Computed values

compound & symmetry & system & theory & remark & result & lab value \\
\hline
Hf$_{2}$TiSe$_{3}$Te$_{3}$ & No. 156 & uniaxially strained by +4.5% along [11$\bar{2}$0] & r2SCAN+D3(BJ) & - & lowest optical-branch frequency at the BZ center (negative for an imaginary mode) 16.93 cm⁻¹ & - \\
HfNbV4 & F-43m & - & DFT (r2SCAN) & without LO-TO splitting & highest Γ-point phonon frequency 295 cm⁻¹ & - \\
ordered Ga$_{0.75}$Al$_{0.25}$P$_{0.75}$Sb$_{0.25}$ & No. 160 & - & PET-OMAD-S (machine-learned potential) & - & mean atomic volume 22.1 Å³/atom & - \\
Cs2PbBr4 & C2/m & -1% biaxial strain in the (010) plane & DFT (r2SCAN) & - & energy difference ΔE with respect to the unstrained lattice 0.707 meV/atom; average in-plane stress (σ$_{xx}$ + σ$_{yy}$)/2 (tensile > 0) -0.282 GPa & - \\
zirconium aluminum nitride Zr$_{4}$AlN$_{3}$ & No. 221 & - & LDA (VWN) & - & density of states within about 0.2 eV of the Fermi energy 0.363 states/eV per atom & - \\
potassium hafnium tungsten oxide K$_{2}$HfWO$_{6}$ & No. 225 & - & DFT (r2SCAN) & doubtful & CBM effective mass 0.50 m_0 & - \\
ZrNbSiC & No. 186 & - & DFT (LDA) & - & density of states within about 0.2 eV of the Fermi energy 0.510 states/eV per atom & - \\
Al2In2N2PAs & Pmm2 & +1% biaxial strain in the (100) plane & DFT (r2SCAN) & - & lowest optical-branch frequency at the BZ center (negative for an imaginary mode) 86.10 cm⁻¹ & - \\
CdHg3Te4 & R3m & at 0.5 GPa & HISS & - & mean atomic volume 34.2 Å³/atom & - \\
SnSi3 & Cm & - & DFT (r2SCAN) & - & ⟨d⟩ from the Sn site to its 4 NNs 2.578 Å & - \\
PbGeTe$_{4}$ & No. 97 & - & rMS-RPBEl & - & mean atomic volume 30.7 Å³/atom & - \\
ordered GeS$_{0.25}$Te$_{0.75}$ & No. 166 & - & DFT (r2SCAN) & - & density 5.910 g/cm^3; ⟨d$_{NN}$⟩ 2.894 Å; lattice constant a 4.131 Å; length of lattice vector c 40.23 Å; ⟨d⟩ from the Ge site to its 6 NNs 2.918 Å & - \\
platinum cobalt nickel silicide PtCoNi$_{2}$Si$_{2}$ & No. 99 & - & DFT-PBEsol & - & calculated electronic band gap 0.00 eV & - \\
BeCd2ZnTe4 & R3m & +3% biaxial strain in the (0001) plane, other dimensions held & DFT (r2SCAN) & - & lowest optical-branch frequency at the BZ center (negative for an imaginary mode) 28.36 cm⁻¹ & - \\
magnesium cadmium zinc oxide Mg$_{4}$CdZnO$_{6}$ & No. 6 & - & PBEsol0 & - & B$_{0}$ 105 GPa & - \\
RbCd$_{4}$P$_{2}$Sb & No. 166 & - & MACE-MPA-0 (machine-learned potential) & - & G$_{VRH}$ 14.98 GPa; Hill-averaged Young's modulus 39.21 GPa; elastic stiffness c11 67.04 GPa; elastic stiffness c12 29.93 GPa; elastic stiffness c13 21.81 GPa; elastic stiffness c33 39.99 GPa & - \\
barium zinc gallium germanide BaZn$_{2}$GaGe & No. 119 & - & PET-MAD-S 1.6 (machine-learned potential) & without LO-TO splitting & highest Γ-point phonon frequency 161 cm⁻¹ & - \\
BaCu$_{2}$Ni intermetallic & No. 160 & - & DFT-PBEsol & - & elastic stiffness c13 21.55 GPa; elastic stiffness c33 104.6 GPa; elastic stiffness c44 8.58 GPa; isotropically averaged Drude plasma energy 4.626 eV; ω$_{p}$ (basal plane) 5.329 eV; Drude plasma energy ħω_p along the c axis 2.723 eV & - \\
magnesium tantalate & No. 12 & - & SevenNet-l3i5 (machine-learned potential) & - & G$_{VRH}$ 32.45 GPa; Hill-averaged Young's modulus 88.61 GPa; Poisson's ratio from the Hill-averaged bulk and shear moduli 0.365; polycrystalline longitudinal sound velocity 4.685 km/s; isotropic aggregate V$_{S}$ 2.158 km/s; θ$_{D}$^el 309.7 K & - \\
MoIrGeSi & No. 99 & - & PET-OMat-S (machine-learned potential) & - & lowest optical-branch frequency at the BZ center (negative for an imaginary mode) 43.45 cm⁻¹ & - \\
Ga7P2As4Sb & R3m & - & PET-OMAD-S (machine-learned potential) & - & lowest optical-branch frequency at the BZ center (negative for an imaginary mode) 30.74 cm⁻¹; average κ$_{L}$ at 300 K 15.70 W m-1 K-1; κ$_{L}$ perpendicular to c at 300 K 17.92 W m-1 K-1; c-axis phonon thermal conductivity κ$_{ph}$ at T = 300 K 11.26 W m-1 K-1; Tr(κ$_{L}$)/3 at 300 K with zero isotopic mass variance 15.97 W m-1 K-1 & - \\
zirconium molybdenum telluride ZrMoTe$_{4}$ & No. 59 & - & DFT-PBEsol & doubtful: it includes the strain energy of another functional's geometry & ΔH$_{f}$ -0.47 eV per atom & - \\
PdSn intermetallic & No. 194 & constrained to the AuSn lattice & DFT-PBEsol & - & calculated electronic band gap 0.00 eV & unstrained PdSn (B31, Pnma): band gap 0 eV (a metal, no gap) \\
Sn$_{2}$Sb$_{2}$Te$_{3}$Se$_{2}$ & No. 8 & - & hybrid DFT (HSE06) & - & mean atomic volume 31.7 Å³/atom & - \\